Within LAK on r2SCAN geometries, a Zn atom (bonded to 4 O; 3.98 Å from the defect) at an O vacancy (charge +2; the missing O was bonded to 2 In and 2 Zn; nearest metals In at 2.4 Å, Zn at 2.5 Å, Zn at 2.7 Å, In at 2.8 Å and Zn at 2.9 Å) in amorphous ternary oxide containing indium and zinc in a mole ratio of 1 to 2 (remark: such values missed their lab check; a learned potential made the glass; includes a lasting rearrangement of the glass) is found to have a quadrupole coupling C_Q of ⁶⁷Zn of 22.5 MHz.
Within r2SCAN+rVV10, the etch step (*N)2SiF2 + H2O(g) → (*N)SiF2(OH) + *NH (H2O breaking the Si-N back bond; once the site has reacted with 1 HF; the site also has a dative bond to *NH2) on (0001) face of beta-Si3N4 bearing 6.0 fluorine atoms and 6.0 NH groups per square nanometer (1.50 nm² cell) (remark: not checked against measurements; other bonds change too) is found to have a reaction energy (from the separated reactants to the product) of -1.24 eV and a reaction energy (from the separated reactants to the product, at the best site found) of -1.42 eV.
Within r2SCAN, the Ti interstitial (Ti_{i}) in InAlP2 (P-4m2) (remark: this charge state isn't settled) is found to have a distance from the Ti atom to its nearest neighbour, P (charge -1) of 2.58 Å.
Within PBEsol on r2SCAN geometries, amorphous Cu50Zr50 with one Zr atom replaced by Li (mean over sites) (remark: the same calculation in r2SCAN missed its lab check; a learned potential made the glass; only 1 site gave a value; sites were chosen for an easy hop of the host's atom) is found to have an activation energy of the vacancy hop relative to Zr's own (barrier difference less binding) of 0.11 eV.
Within HSE06 on r2SCAN geometries, a Ga atom (bonded to 4 O at 1.83 to 1.92 Å) in amorphous ternary oxide containing indium and gallium in a mole ratio of 1 to 5 (defect-free, quenched sample 7) (remark: such values missed their lab check; a learned potential made the glass) is found to have a quadrupole coupling C_Q of ⁷¹Ga of 20.4 MHz.
A substitutional Hg atom (Hg_{Ge}) in germanium (at the measured lattice, charge 0, spin 1, about C3v symmetry, nucleus: Hg with 4 Ge at 2.50 to 2.57 Å, part of the defect and with the most spin) was studied in HSE06 (remark: the ground state is unsure; probably depends on the cell's size; sensitive to the k-mesh), where its net spin on the atom (in its Voronoi cell) equals 0.196 electrons, its net s spin on the atom (in its PAW sphere) equals -0.007 electrons, its net p spin on the atom (in its PAW sphere) equals 0.105 electrons and its net d spin on the atom (in its PAW sphere) equals 0.026 electrons.
A surface O atom (bonded to H and Si, and to S of the adsorbate; donating an H bond to O; 0.2 Å below the adsorbate-free surface's top heavy atom) beside adsorbed atomic S on α-quartz SiO2(0001) with 9.7 geminal silanols per nm² (coverage 0.70 per nm²) was studied in r2SCAN+rVV10 (remark: at best metastable, as a reacted form is lower), where its bond length O-H equals 1.06 Å, its bond length O-Si equals 1.67 Å, its bond length O-S (to the adsorbate) equals 1.81 Å and its hydrogen-bond length from H to its acceptor (donated to O) equals 1.42 Å.
Within DD-PBE0 on HSE06 geometries, Ga-site Pd (Pd_{Ga}) in gallium(III) arsenide (charge 0, spin 3/2, about Td symmetry, nucleus: As with 4 Ga at 2.45 to 2.46 Å, 10.12 Å from the atom with the most spin, mean of 12 alike) (remark: the ground state is unsure; the isotropic part lacks core polarization) is found to have an isotropic ⁷⁵As hyperfine coupling a of 3.70 MHz and an axial ⁷⁵As hyperfine coupling b (A∥ = a + 2b) of 0.86 MHz.
gaseous Mo(CH2CHCHCH2)2 was studied in PBE0-D3(BJ)//ωB97X-D3(BJ), where its energy of the singlet relative to the triplet equals 21.9 kJ/mol.
Si2H6* dissociation to 2 SiH3* on Mo(321) pre-covered with 6.3 Br atoms/nm² (1.11 nm² cell) was studied in RPBE//rev-vdW-DF2 (remark: the barrier may be far too high, as the path may not begin at the reactant's lowest pose; the layer rearranges into a higher form than its reference, and a lower one may exist; only an estimate, as no saddle converged), where its energy of the transition state relative to the gas-phase reactant equals 0.89 eV.
Within r2SCAN+rVV10, rock salt Zn0.67Mg0.33O with Al on 8.33% of the cation sites and compensating vacancies on 4.17% of the cation sites (stress-free, one quasi-random Zn26Mg16Al4O48 cell) is found to have an effective coordination number of Zn of 5.8, a mean bond length of Zn of 2.113 Å, an effective coordination number of Mg of 5.9, a mean bond length of Mg of 2.092 Å, an effective coordination number of Al of 5.8 and a mean bond length of Al of 1.941 Å.
Within r2SCAN, Mo-site Al at the commensurate tetragonal MoSi2(110)/TiN(111) heterointerface, N-terminated on the TiN side (one solute atom per 0.71 nm², matched at 4:9 surface cells, rotated by 0.1°, TiN strained by 0.9% and 0.6%) (remark: this method missed its lab check; an idealized interface, with no sites tried inside the TiN; a lower, rearranged form isn't counted; the fracture surfaces are metastable) is found to have a Rice-Wang change in the work of separation per solute atom (negative if embrittling) (solute on the MoSi2 fracture surface) of -1.00 eV and a change in the work of separation per area (solute on the MoSi2 fracture surface) of -0.23 J/m².
the formation of Zn(CH3CH)(C2H5) and OH from Zn(C2H5)2 and a free O atom via gas-phase abstraction was studied in r2SCAN-D4//ωB97X-D3(BJ) (remark: the same calculation in ωB97M-V missed its lab check on activation energies; the saddle lies below the separated products), where its activation enthalpy at 298 K (from separated reactants, triplet path) equals -148.3 kJ/mol.
A Zn atom (bonded to 3 O at 1.84 to 2.01 Å) in amorphous ternary oxide containing gallium and zinc in a mole ratio of 1 to 2 (defect-free, quenched sample 7) was studied in HSE06 on r2SCAN geometries (remark: such values missed their lab check; a learned potential made the glass), where its quadrupole coupling C_Q of ⁶⁷Zn equals 53.6 MHz.
An O atom (bonded to 1 H at 0.97 Å, 1 Ga at 1.81 Å and 1 Zn at 2.05 Å; bonded to the added H; 5.9 Å into the amorphous InGaZnO4 from the interface) at an O vacancy with added 2 H (charge +4; 5.5 Å into the amorphous InGaZnO4 from the interface) in a stack of amorphous InGaZnO4 capped with amorphous HfO2 was studied in HSE06 ΔSCF (remark: atoms' shifts narrowly missed their lab check; one small model of the interface; includes a wider rearrangement of the stack; atoms move off their sites; the passivant doesn't stay bonded at the defect), where its core-level O 1s binding-energy shift (relative to the same atom without the defect) equals 2.08 eV.
Within r2SCAN, a Ga atom (bonded to 4 O; 3.37 Å from the defect) at interstitial H (charge +1; as a hydroxyl; nearest metals Zn at 2.3 Å, Zn at 2.5 Å, Ga at 2.7 Å, Ga at 3.0 Å and In at 3.0 Å) in a-InGaZnO4 cooled at a rate of 270 × 10¹² K/s (remark: not checked against measurements; a learned potential made the glass; without the cell's charged background, about 0.2 eV higher per unit of positive charge; with the core hole its sign may differ) is found to have an initial-state Ga 1s binding-energy shift (relative to its element's mean in the defect-free film) of -0.49 eV and an initial-state Ga 1s binding-energy shift (relative to the same atom without the defect) of 0.00 eV.
AlI3 adsorbed on Al/Cu-terminated θ-CuAl2 (101) slab was studied in RPBE//rev-vdW-DF2 (remark: the same calculation in rev-vdW-DF2 missed its lab check on binding energies), where its harmonic free energy of adsorption at 10 Pa (200 °C) equals 0.40 eV, its harmonic free energy of adsorption at 10 Pa (300 °C) equals 0.66 eV and its harmonic free energy of adsorption at 10 Pa (400 °C) equals 0.92 eV.
Sb diffusion along the Σ5(210)[001] STGB in fcc Ir was studied in RPBE (remark: the same calculation in r2SCAN missed its lab check), where its activation energy including any defect formation (along [001]) equals 2.26 eV, its activation energy including any defect formation (along [1-20]) equals 2.56 eV, its activation energy in the easiest direction minus the bulk's equals -1.25 eV and its activation energy in the easiest direction minus the bulk's, plus the segregation energy equals -2.42 eV.
Within a mean-field microkinetic model on r2SCAN+rVV10//rev-vdW-DF2 (worse than guessing on published processes), thermal ALD of ZrAl3 on Al-terminated D023-ZrAl3(110) from ZrCl4, then Al(CH3)3, then H2 (doses: 10 Pa for 2 s then 100 Pa for 10 s then 100 Pa for 10 s, with 5 s purges) (remark: this model missed its lab check; saturation is unsure, as dense layers rebuild the surface; no growth of ZrAl3, with solid C favoured; that may be false, as this functional puts deposition too far uphill) is found to have a net Al growth per cycle (200 °C) of 0.015 atoms/nm² and a net Zr growth per cycle (200 °C) of 0.00 atoms/nm².
wurtzite Al0.86Sc0.14N(0001) sandwiched between short-circuited Ti(0001) electrodes (8 cation planes thick, ordered alloy with zigzag chains of the rarer cation, hcp Ti strained to fit the film, single domain) was studied in LDA on r2SCAN+rVV10 geometries (remark: the same calculation in HSE06 missed its lab check; an interface reacted), where its electron barrier (interface that the polarization points away from) equals 0.57 eV, its electron barrier (interface that the polarization points toward) equals 1.54 eV, its hole barrier (interface that the polarization points away from) equals 2.77 eV and its hole barrier (interface that the polarization points toward) equals 1.80 eV.
the reaction of RuF5 with HCl to form RuClF4 and HF in the gas phase was studied in CCSD(T)//ωB97X-D3(BJ) (remark: the same calculation in ωB97M-V missed its lab check on transition metals' reaction enthalpies), where its reaction enthalpy at 298 K equals -70.7 kJ/mol.
An F atom (bonded to Cl; accepting an H bond from O) of intact adsorbed ClF3 on hydroxylated monoclinic ZrO2(-111) surface (4.5 bridging OH/nm²) (coverage 0.75 per nm²) was studied in r2SCAN ΔSCF on r2SCAN+rVV10 geometries (remark: not checked against measurements; at best metastable, as a reacted form is lower), where its initial-state part of the F 1s shift (relative to F bonded to Cl in gaseous ClF3, 1.71 Å from its heavy neighbour) equals -0.11 eV.
Within DD-PBE0 on HSE06 geometries, Co on B's site in BN (F-43m) (charge +1, spin 1/2, about Cs symmetry, nucleus: B with 4 N at 1.55 to 1.56 Å, 2.65 Å from the atom with the most spin, mean of 2 alike) is found to have an isotropic ¹¹B hyperfine coupling a of 6.41 MHz, an axial ¹¹B hyperfine coupling b (A∥ = a + 2b) of 1.34 MHz, a quadrupole coupling eQVzz/h of ¹¹B of 0.40 MHz and a net spin on the atom (in its Voronoi cell) of 0.007 electrons.
Within binary-encounter-Bethe (BEB) theory on Hartree-Fock orbitals with an ωB97M-V threshold, gaseous SnH2(NMe2) (name: (dimethylamido)dihydridotin) (remark: this method missed its lab check; its ionization threshold is unsure) is found to have a peak total electron-impact ionization cross section of 12.7 Å².